Calculated properties

At the DFT-r2SCAN level, La2PtGa (space group P21/m, monoclinic) shows a density of states within about 0.2 eV of the Fermi level of 0.819 states/eV per atom.